{"compound": "YAsSe", "space_group": "P4/nmm", "method": "r2SCAN+rVV10", "density [g/cm³]": 6.11, "energy above competing phases [meV/atom]": 21, "cohesive energy [eV/atom]": 5.04, "states at Fermi level [per eV per atom]": 0.12}
{"compound": "Li2Lu2Cu2P3", "space_group": "P-3m1", "method": "r²SCAN", "density [g/cm³]": 6.94, "energy above competing phases [meV/atom]": 134, "cohesive energy [eV/atom]": 4.25, "states at Fermi level [per eV per atom]": 0.15}
{"compound": "GaHf11N12", "space_group": "P-3m1", "method": "r²SCAN", "density [g/cm³]": 12.61, "energy above competing phases [meV/atom]": 61, "cohesive energy [eV/atom]": 7.20, "states at Fermi level [per eV per atom]": 0.13}
{"compound": "LuOs2BeC", "space_group": "Cmcm", "method": "r²SCAN", "density [g/cm³]": 13.91, "cohesive energy [eV/atom]": 6.78, "states at Fermi level [per eV per atom]": 0.40}
{"compound": "LiBaSb", "space_group": "P-62m", "method": "r²SCAN", "density [g/cm³]": 4.53, "energy above competing phases [meV/atom]": 66, "cohesive energy [eV/atom]": 3.14}
{"compound": "Rh2GaTe", "space_group": "P4/nmm", "method": "GGA-PBE", "density [g/cm³]": 8.45, "energy above competing phases [meV/atom]": 34, "cohesive energy [eV/atom]": 4.58, "states at Fermi level [per eV per atom]": 0.55}
{"compound": "GdPt2Sn", "space_group": "P6_3/mmc", "method": "r²SCAN", "density [g/cm³]": 13.50, "energy above competing phases [meV/atom]": -25, "cohesive energy [eV/atom]": 5.69, "states at Fermi level [per eV per atom]": 0.45}
{"compound": "PbHfF8", "space_group": "P4/mmm", "method": "r2SCAN+rVV10", "density [g/cm³]": 6.64, "energy above competing phases [meV/atom]": 103, "cohesive energy [eV/atom]": 4.70}
{"compound": "RaAuBi", "space_group": "P6_3/mmc", "method": "r2SCAN+rVV10", "density [g/cm³]": 10.24, "energy above competing phases [meV/atom]": -94, "cohesive energy [eV/atom]": 3.52, "states at Fermi level [per eV per atom]": 0.04}
{"compound": "Li2LaGaSe4", "space_group": "I-42m", "method": "r2SCAN+rVV10", "density [g/cm³]": 4.94, "cohesive energy [eV/atom]": 4.16}
{"compound": "MoO2-type technetium dioxide", "system": "without spin polarization", "method": "r²SCAN", "density [g/cm³]": 6.83, "cohesive energy [eV/atom]": 5.61, "states at Fermi level [per eV per atom]": 0.514, "experimental value": "TcO2 (P21/c): density 6.9 g/cm³"}
{"compound": "K2BaCe2As4", "space_group": "R-3m", "method": "r2SCAN+rVV10", "density [g/cm³]": 4.76, "cohesive energy [eV/atom]": 3.90}
{"compound": "Heusler Ni2MnSn", "space_group": "Fm-3m", "method": "r²SCAN", "density [g/cm³]": 8.86, "cohesive energy [eV/atom]": 4.19, "states at Fermi level [per eV per atom]": 0.50}
{"compound": "BaMnSbO6", "space_group": "P312", "method": "r2SCAN+U", "density [g/cm³]": 5.11, "energy above competing phases [meV/atom]": 122, "states at Fermi level [per eV per atom]": 0.17}
{"compound": "ZrPdP", "space_group": "Pnma", "method": "r²SCAN", "density [g/cm³]": 7.95, "energy above competing phases [meV/atom]": 27, "cohesive energy [eV/atom]": 5.55, "states at Fermi level [per eV per atom]": 0.45}
{"compound": "Cu2Ta3PS4", "space_group": "P-6m2", "method": "DFT-LDA", "density [g/cm³]": 8.95, "states at Fermi level [per eV per atom]": 0.09}
{"compound": "Ba3Y4O9", "space_group": "R3", "method": "r²SCAN", "density [g/cm³]": 5.55, "energy above competing phases [meV/atom]": 11, "cohesive energy [eV/atom]": 6.48}
{"compound": "GdFeO3-type NaPaO3", "method": "r2SCAN+rVV10", "density [g/cm³]": 7.02, "energy above competing phases [meV/atom]": 21, "cohesive energy [eV/atom]": 6.64}
{"compound": "SrCaPdO3", "space_group": "Imm2", "method": "r2SCAN+rVV10", "density [g/cm³]": 5.61, "energy above competing phases [meV/atom]": 39, "cohesive energy [eV/atom]": 5.21}
{"compound": "LuInO3", "space_group": "R-3", "method": "GGA-PBEsol", "density [g/cm³]": 8.56, "experimental value": "LuInO3 (P63cm): density 8.3 g/cm³"}
{"compound": "VW2B4", "space_group": "Immm", "method": "r²SCAN", "density [g/cm³]": 11.79, "energy above competing phases [meV/atom]": 32, "cohesive energy [eV/atom]": 7.01, "states at Fermi level [per eV per atom]": 0.31}
{"compound": "CsLi3Pt6", "space_group": "P-62m", "method": "GGA-PBE", "density [g/cm³]": 10.90, "energy above competing phases [meV/atom]": -50, "cohesive energy [eV/atom]": 4.36, "states at Fermi level [per eV per atom]": 0.31}
{"compound": "LaUO4", "space_group": "R-3m", "method": "r²SCAN", "density [g/cm³]": 8.71, "energy above competing phases [meV/atom]": -50, "cohesive energy [eV/atom]": 7.21}
{"compound": "Ba2Be3B2O8", "space_group": "R32", "method": "r²SCAN", "density [g/cm³]": 4.66, "energy above competing phases [meV/atom]": 107, "cohesive energy [eV/atom]": 6.26}